DFT results

According to r2SCAN+rVV10, a surface Ga atom (bonded to 3 As, and to N of the adsorbate; 0.3 Å below the adsorbate-free surface's top heavy atom; one of 2 alike) beside intact adsorbed Ti(NMe2)4 on pristine GaAs (110) facet (surface concentration Γ = 0.74 nm⁻²) has a smallest bond length d(Ga–As) of 2.43 angstrom, a maximum bond distance r_max(Ga–As) of 2.50 angstrom and an interatomic distance of the Ga-N bond (substrate to adsorbate) of 2.08 angstrom.